Computed values

W2MoSi6 in C222 by SCAN (remark: doubtful: the gap is so narrow that the bands may be crossed or inverted) -> theoretical energy band gap 0.11 eV
AuIn2AsTe2 in I-4m2 by LDA+SOC -> second-order elastic constant C44 25.36 GPa, Voigt-Reuss-Hill Poisson ratio ν_VRH 0.355, polycrystalline longitudinal sound velocity 3.397 km s⁻¹, polycrystalline transverse sound velocity 1.609 km s⁻¹, Debye temperature derived from elastic moduli 173.2 K
ordered Mg0.25Cd0.75S0.75Se0.25 in P3m1 by TASK -> theoretical Eg (direct) 2.588 eV
Ga2Al2N3As in P3m1, at a pressure of 5 GPa by DFT (r2SCAN) -> mean atomic volume 12.8 A^3/atom
PoCl in C2/m, +2.25% biaxial strain in the (001) plane, other dimensions held by rVV10 (remark: without LO-TO splitting) -> maximum zone-center phonon frequency (no LO-TO splitting) 220 cm⁻¹
NbNi2 in Cmcm by MACE-MPA-0 (machine-learned potential) -> bulk modulus K 168 GPa
KRb2ScCl6 in R-3 by DFT (r2SCAN) (remark: doubtful) -> me* 3.91 m_0
ordered Ba0.5Sr0.25Ca0.25Se in P2/m, at the lattice parameters of Ba2SrCaTe4 by TASK -> theoretical energy band gap 3.82 eV
ZrTiAu in I4mm by PET-OMat-S (machine-learned potential) -> mean atomic volume 19.2 A^3/atom
Rb2AuI in Fm-3m by SCAN+rVV10 -> harmonic average of the effective mass of holes over crystal directions 0.763 m_0
PbSnO3 in Pnma by DFT-PBEsol (remark: without LO-TO splitting) -> maximum zone-center phonon frequency (no LO-TO splitting) 702 cm⁻¹
SrCuSi in P63/mmc by DFT-PBEsol -> mean atomic volume 22.0 A^3/atom